RbHgAlTe3 (C2/c), temperature: 300 by Boltzmann equation in PET-MAD, on a structure that the potential relaxed and DFT didn't => direction-averaged lattice thermal conductivity at 300 K from the phonon BTE with a machine-learning interatomic potential 0.35 W m-1 K-1, lattice thermal conductivity along the most conductive direction at 300 K from the Boltzmann transport equation with a machine-learned potential 0.50 W m-1 K-1, lattice thermal conductivity along the least conductive direction at 300 K (BTE, machine-learned potential) 0.26 W m-1 K-1, κ_ph anisotropy ratio (max/min, 300 K, MLFF + BTE) 1.93, isotopically pure mean κ_L at 300 K (MLIP, BTE) 0.35 W m-1 K-1, mean frequency-normalised phonon linewidth at 300 K from MLIP-based Boltzmann transport 3.60 %
NaMg2Br5 (Cmcm) by hybrid DFT (HSE06) => formation energy from the elements -1.59 eV per atom
InGa2As3 (I-4m2), temperature: 300 by r2SCAN+rVV10 => κ_L along c at 300 K (r2SCAN-BTE) 14.99 W m-1 K-1
SrTi2O5 (Cmcm), temperature: 300, carriers: holes, doping: 19 by AMSET in r2SCAN with spin-orbit coupling => AMSET thermopower at 300 K for 10¹⁹ cm⁻³ hole doping 388 uV/K
CrWO4 (Cmmm) by r2SCANh => theoretical smallest valence-to-conduction band separation at the same k-point 1.74 eV, ρ 7.96 g cm⁻³, E_compound − E_competing phases 18 meV/atom
scheelite zirconium germanate, temperature: 300 by DFT (r2SCAN) => LTC in the direction of easiest heat flow at 300 K from the phonon Boltzmann equation at the r2SCAN level 15.11 W m-1 K-1, Tr(κ_L)/3 of the isotopically pure material at 300 K (BTE, r2SCAN functional) 13.59 W m-1 K-1, r2SCAN BTE 4ph share of heat-carrying phonon scattering at T = 300 K 2.0 %, phonon mean-free-path at a normalised accumulated thermal conductivity of 0.5 at 300 K (Peierls–Boltzmann equation, r²SCAN) 33.3 nm, lattice thermal conductivity κ_a at 300 K from r2SCAN BTE calculations 15.11 W m-1 K-1, BTE-calculated b-direction phonon thermal conductivity κ_ph at 300 K in r2SCAN 15.11 W m-1 K-1
Li3Sc4Ni4Zn3Sb7 (R3) by hybrid DFT (HSE06) => theoretical bandgap energy 0.09 eV
KCa3GaAl2Ge3O14 (Cm) by r2SCAN+rVV10 => formation energy from the elements -2.65 eV per atom
zircon (ZrSiO4), temperature: 300 by DFT (r2SCAN) => κ_L along c at 300 K (r2SCAN-BTE) 23.74 W m-1 K-1 [measured: thermal conductivity = 4.05 W/(m K) (zircon, single crystal, along c, 311 K, natural mineral, high vacuum apparatus)]
As2TeS2 (P2_1/c) by r2SCAN+rVV10 => ρ 4.38 g cm⁻³, cohesive energy E_c 3.08 eV per atom
spinel cadmium indium sulfide by hybrid DFT (HSE06) => theoretical bandgap energy 2.24 eV [measured: band gap = 2.28 eV (spinel, 300 K, indirect, allowed, optical)]
NbB12(331) slab (Fm-3m) by DFT (r2SCAN) => workfunction 4.54 eV
BaThInP3 (Cmcm) by DFT (r2SCAN) => ρ 5.64 g cm⁻³, cohesive energy E_c 4.58 eV per atom
Ga2GeSi5As2 (R-3m), temperature: 300, bands: hse06, doping: 20 by Boltzmann transport at a constant relaxation time (r2SCAN's bands fitted to HSE06's, with spin-orbit coupling) => CRTA Seebeck coefficient α at a p-type carrier density of 10²⁰ cm⁻³ and 300 K 66 uV/K, transport effective mass of holes for p = 10²⁰ cm⁻³ at 300 K 0.35 m_0, Fermi surface complexity factor at 300 K for a hole concentration of 10²⁰ cm⁻³ 1.7, (S²σ)_max for hole doping (CRTA, τ = 10 fs, T = 300 K) 6.8 μW/(cm K²), p-type PF_max (best axis, 300 K, τ = 10 fs) 15.2 μW/(cm K²), p-type power factor anisotropy at 300 K (best-axis peak over worst-axis value at the same doping) 5.7
Rh2Si(210) slab (Pnma) by DFT (r2SCAN) => workfunction 4.88 eV
MgPtO3 (R3c) by DFT (r2SCAN) => shear modulus G 95 GPa, modulus of elasticity in tension 247 GPa
Sr2PrY2As4Br (P6_3/mmc) by r2SCAN+rVV10 => cell volume per atom 28.1 Å^3/atom
Hf3O3N2 (Cmcm) by hybrid DFT (HSE06) => theoretical bandgap energy 4.57 eV
CuNi6O12 (I-4m2), double counting: following, bands: r2scan, kelvin: 600 by r2SCAN+DMFT at 600 K => resistivity change with the assumed scattering rate scaled by 0.1 30 %, paramagnetic DMFT electronic thermal conductivity at 600 K 2.3 W m-1 K-1
Bi2SeS2 (Pnma) by r2SCAN+rVV10 => magnetic moment 0.00 μ_B/atom
V2CP MAX phase by DFT (PBEsol) => shear modulus G 162 GPa, modulus of elasticity in tension 399 GPa
Be2GeO4 (I-42d) by DD-r2SCANH with spin-orbit coupling => excess of the smallest direct bandgap over the fundamental bandgap at the DD-r2SCANH level 0.01 eV
Cs8Ga27Sb19(11-20) slab (R3) by r2SCAN+rVV10 (remark: may be polar) => E_surf 0.64 J m⁻²
Li2CuAs(0001) slab (P6_3/mmc) by DFT (r2SCAN) => E_surf 0.41 J m⁻²